Simulation summary

evGW0@r²SCAN gives LiNaTe in No. 129 a computed minimum direct energy gap of 4.013 eV. PBEsol gives BiCaFe₂O₆ in No. 146 (remark: doubtful) a degree of spin polarisation around EF of -55.04 %. r²SCAN gives ordered Sn₀.₁₈₇₅Ge₀.₆₈₇₅Si₀.₁₂₅ in No. 156 an a-axis length of 4.105 angstrom and a c of 26.99 angstrom. optB88-vdW predicts that neutral Vac_C in CGe₄Sn₃ in No. 156 (32-atom cell, from the pure elements) (remark: doubtful: it includes the strain energy of another functional's geometry) has an E_f of -2.57 eV. LDA gives a 2D sheet of Ga₃SSeTe in No. 8 (1 layer) (remark: doubtful) an electron affinity χ of 3.86 eV. HSE06 predicts that LaSb₂Ti(101) surface in No. 129 (11.9 Å film) has a vacuum work function of 4.05 eV. HSE06 predicts that neutral Vac_Hf in Ge₂HfTi₂ in No. 127 (30-atom cell, from the pure elements) (remark: doubtful: it includes the strain energy of another functional's geometry) has an E_f of 3.39 eV. r²SCAN+rVV10 predicts that Mo_Ru in PtRuTa₂ in No. 139 (1 in 8) has a ΔE_sub of 1.18 eV. r²SCAN predicts that SbSc₂Te(112̄0) surface in No. 166 (8.2 Å film) has a vacuum work function of 3.70 eV. r²SCAN predicts that AlPbPt₆ in No. 123 has an a-axis length of 3.991 angstrom, a c of 8.038 angstrom, a mass per unit volume of 18.22 g cm⁻³, a mean nearest-neighbour distance of 2.746 angstrom and a mean Pb–neighbor distance (12 nearest neighbors) of 2.906 angstrom. MS0 predicts that neutral Vac_Mg in MgPt₆Sn in No. 123 (32-atom cell) has a near-Fermi-level density of states (DOS, window half-width ≈ 0.4 eV) of 0.628 states/eV per atom. HSE06 gives neutral Rbᵢ in As₂GeRb₂ in No. 72 (30-atom cell) a computed maximum gap around the Fermi energy of 1.388 eV and a computed occupied-unoccupied gap of 0.000 eV. r²SCAN predicts that MoRu(100) surface in No. 5 (7.0 Å film) has a vacuum work function of 4.25 eV. PET-OMAD-S+D3(BJ) (machine-learned potential) gives CsSrBiBr6 in P312 (remark: doubtful: it relaxed to a cell whose proportions differ from the given one's by over 8%) a stiffness matrix element C44 of 4.26 GPa, a ν (Hill average) of 0.401, a longitudinal sound velocity vl (polycrystalline) of 2.027 km s⁻¹, a transverse sound velocity vt of the polycrystalline aggregate of 0.824 km s⁻¹ and a Debye temperature derived from elastic moduli of 81.75 K. vdW-DF2 predicts that MnAu8Cu2 in C2/m (remark: doubtful: it includes the strain energy of another functional's geometry) has a formation energy from the elements of 0.17 eV/atom. HSE06 gives a neutral Ca-on-Ba antisite in BaCaSn2O6 in Pmn21 (40-atom cell) a computed maximum gap around the Fermi energy of 3.360 eV and a computed occupied-unoccupied gap of 3.360 eV. PBEsol gives neutral Vac_Pt in Cu₆Pt in No. 148 (28-atom cell, Cu-rich) an E_f of 1.39 eV. optPBE-vdW gives CoGaZr in No. 189 a computed energy gap of 0.00 eV. HISS+SOC predicts that Na₄O₅U(001) surface in No. 87 (9.2 Å film) has a computed minimum direct energy gap of 4.288 eV. r²SCAN predicts that Bi_Pd in InPd₃ in No. 221 (1 in 24) has a near-Fermi-level density of states (DOS, window half-width ≈ 0.4 eV) of 0.436 states/eV per atom. PBEsol predicts that ordered LuSe₀.₇₅S₀.₂₅ in No. 221 has a formation energy from the elements of -1.69 eV/atom. r²SCAN+D3(BJ)-ATM predicts that AgY₄Zn(110) surface in No. 123 (7.5 Å film) has a vacuum work function of 3.02 eV. optB88-vdW gives IrPtSi₂Y(100) surface in No. 129 (4.1 Å film) (remark: doubtful: it includes the strain energy of another functional's geometry) a specific surface energy of 1.80 J m⁻². HSE12 gives Al_Cu in Cu₂SiTe₄ in No. 111 (1 in 8) a near-Fermi-level density of states (DOS, window half-width ≈ 0.4 eV) of 0.475 states/eV per atom. r²SCAN gives the (110) surface of TiMoC in I41md (7.5 Å film) a computed energy gap of 0.00 eV. PBEsol predicts that neutral Asᵢ in ordered CoAs₀.₂₅Sb₀.₇₅ in No. 25 (32-atom cell, from the pure elements) (remark: doubtful: a label or description may not fit the structure that was computed) has an E_f of 2.57 eV. PBEsol gives neutral Vac_Bi in BiCaMg₂P in No. 156 (45-atom cell, from the pure elements) an E_f of 2.06 eV. r²SCAN gives CoFeMn₂(112̄0) surface in No. 160 (6.1 Å film) a near-Fermi-level density of states (DOS, window half-width ≈ 0.2 eV) of 0.600 states/eV per atom, a degree of spin polarisation around EF of -49.64 % and a maximum local spin moment of 4.157 μB. r²SCAN gives Ag₅O₆Pb₂ in No. 162 a near-Fermi-level density of states (DOS, window half-width ≈ 0.4 eV) of 0.098 states/eV per atom. LDA gives CaPbTi2O6 in P4mm a computed maximum gap around the Fermi energy of 1.952 eV and a computed occupied-unoccupied gap of 1.952 eV. HISS gives the (001) surface of GdLuO3 in Pnma (5.6 Å film) an electron affinity χ of 2.07 eV. LDA predicts that the (110) surface of WCo2Al in P4/mmm (3.8 Å film) has a near-Fermi-level density of states (DOS, window half-width ≈ 0.2 eV) of 0.980 states/eV per atom.